Calculated properties

Compound & Symmetry & Case & Theory & Calculated bandgap energy [eV] \\
\hline
tetragonal Fe2Ni2Co & P4/m & periodic 1/1 multilayer & revTPSS & 0.0 \\